Simulation summary

HSE06+D3(BJ) gives a free-standing 2D crystal of VPtSSe$_{3}$ (Cm) (layer count 1) (remark: doubtful: this k-mesh is coarse for a metal) an EA of 5.1 eV. HSE06+D3 gives a free-standing 2D crystal of Sb$_{2}$Te$_{3}$ (antimony telluride) (P$\bar{3}$m1) (layer count 1) an EA of 4.1 eV. HSE06 predicts that the (11$\bar{2}$0) facet of PtNi$_{2}$Cu$_{3}$ (P3m1) (3.9 Å thin film) (remark: doubtful: it includes the strain energy of another functional's geometry) has a surface energy γ of 1.6 J/m^2. PBEsol predicts that Sc$_{2}$InAlN$_{4}$ (P4/mmm) has an E$_{f}$ of -1.2 eV atom⁻¹. PBEsol gives Mg$_{Al}$ (site 1 of 2) in defect chalcopyrite cadmium aluminum selenide (I$\bar{4}$) (1-in-10 replacement) an energy of substitution of 1.0 eV. evGW0@r²SCAN gives neutral Ga$_{Al}$ (site 1 of 3) in ScGa$_{2}$Al$_{3}$N$_{6}$ (P3m1) (cell size N$_{atoms}$ = 36) a calculated largest eigenvalue gap in the neighborhood of the Fermi level of 4.456 eV and a calculated electronic gap between occupied and empty levels of 4.456 eV. LDA gives the (100) facet of Sr$_{2}$Cu$_{2}$Zn (Immm) (6.3 Å thin film) a density of electronic states g(E) within roughly 0.2 eV on either side of the Fermi level of 0.683 states/eV per atom. HSE03 gives neutral Pt$_{Rh}$ in ScRh$_{2}$PtB (P4/mmm) (cell size N$_{atoms}$ = 30) a density of electronic states g(E) within roughly 0.4 eV on either side of the Fermi level of 0.289 states/eV per atom. r²SCAN+SOC gives the (10$\bar{1}$0) facet of Mg$_{6}$La$_{2}$Ge$_{3}$ (P$\bar{6}$2m) (21.3 Å thin film) a density of electronic states g(E) within roughly 0.2 eV on either side of the Fermi level of 0.279 states/eV per atom. PBEsol+DMFT predicts that ScRuSi (P-62m) has a maximum long-time d-shell magnetic moment in the paramagnetic phase of 0.037 Bohr magnetons, a largest instantaneous d-electron local moment of 1.443 Bohr magnetons and a quasiparticle mass enhancement of 1.055. MACE-MPA-0 (machine-learned potential) predicts that a neutral Si vacancy in Sc2Co2Si (C2/m) (35-atom cell, from the pure elements) has a formation energy E$_{f}$ of 3.4 eV. HLE17 gives neutral V$_{Hf}$ (site 1 of 4) in a sheet of Hf$_{4}$TiSSe$_{9}$ (cell size N$_{atoms}$ = 30) (remark: doubtful) a work function φ of 7.3 eV. r²SCAN+SOC predicts that GaGe2Bi (I-42d) has a cell volume per atom of 28 Å³/atom. TASK predicts that the (110) surface of CaGaI3 (C2/m) (6.5 Å film) has an ionization potential (IP) of 6.4 eV. HSE06 predicts that the (100) facet of Co$_{3}$Ni (I4/mmm) (5.2 Å thin film) has a calculated E$_{gap}$ of 0.0 eV. MACE-MPA-0 (machine-learned potential) predicts that the (110) facet of TaMn (Pm$\bar{3}$m) (8.6 Å thin film) has a surface energy γ of 2.5 J/m^2. r2SCAN predicts that MgYSn$_{2}$ (I$\bar{4}$2m) has a density of electronic states g(E) within roughly 0.4 eV on either side of the Fermi level of 0.248 states/eV per atom. HSE06 gives a (11-20) film of Rb2K2BeAs2 (about 8 Å thick (on the ordered crystal's own axes), with Zn for the outermost Be) an ionization potential (IP) of 3.1 eV. PBEsol gives the (100) facet of YPdAs (Pnma) (13.9 Å thin film) a surface energy γ of 1.5 J/m^2. r2SCAN predicts that N$_{C}$ (site 2 of 2) in Si$_{4}$C$_{3}$Ge (Pmm2) (1-in-12 replacement) has an a of 3.087 Å, a lattice parameter b of 6.932 Å, a lattice parameter c of 4.609 Å, an average distance from the dopant site to its 4 nearest neighbors of 2.026 Å and a relative change in volume per atom of -0.156 %. vdW-DF-cx gives the (010) facet of NiWO$_{4}$ (nickel tungstate) (P2$_{1}$/c) (9.3 Å thin film) an EA of 6.0 eV. r2SCAN predicts that Hf$_{2}$NiGeSi (C2/m) has an E$_{f}$ of -0.8 eV atom⁻¹. LDA predicts that the (010) facet of ordered Sr$_{0.2}$Ca$_{0.8}$O (C2/m) (5.1 Å thin film) (remark: doubtful: it includes the strain energy of another functional's geometry) has a surface energy γ of 2.0 J/m^2. HSE12s+SOC gives the (11-20) surface of PbSnO3 (R-3) (8.2 Å film) an ionization potential (IP) of 7.1 eV. PBEsol predicts that Ta$_{Sc}$ (13-fold site) in Sc$_{5}$P$_{4}$O (I4) (5% Ta doping) has a density of electronic states g(E) within roughly 0.4 eV on either side of the Fermi level of 0.273 states/eV per atom. PBEsol gives C$_{N}$ (site 4 of 4) in ordered In$_{0.25}$Al$_{0.75}$N (Pm) (6.25% C doping) a total spin magnetic moment of the cell of 0.998 Bohr magnetons and a largest local magnetic moment (spin contribution) of 0.268 Bohr magnetons. r²SCAN+SOC predicts that the (010) facet of CaLaIrCu (Amm2) (10.1 Å thin film) (remark: doubtful: it includes the strain energy of another functional's geometry) has a surface energy γ of 1.2 J/m^2. LDA gives the (110) facet of Tl$_{5}$BiSe$_{4}$ (C2/m) (8.3 Å thin film) (remark: doubtful: it includes the strain energy of another functional's geometry) a surface energy γ of 0.3 J/m^2. r2SCAN gives Ga$_{Hg}$ (next to 4 Te) in ordered HgSe$_{0.2}$Te$_{0.8}$ (I$\bar{4}$) (1-in-15 replacement) an energy of substitution of 0.0 eV. LDA gives neutral V$_{Pd}$ (12-fold site) in CaYPd$_{8}$B$_{2}$ (P$\bar{3}$1m) (36-atom cell, μ$_{i}$ = μ$_{i}$(pure element)) (remark: doubtful: it includes the strain energy of another functional's geometry) a formation energy E$_{f}$ of 2.0 eV. PBEsol+U gives the (010) surface of Sc2MnNiO6 (P21/c) (8.0 Å film) (remark: not the ground state; doubtful: it includes the strain energy of another functional's geometry) a surface energy γ of 1.8 J/m^2. HLE17 predicts that a free-standing 2D crystal of BiSeBr (bismuth selenobromide) (P3m1) (4L) (remark: doubtful) has an ionization potential (IP) of 6.3 eV.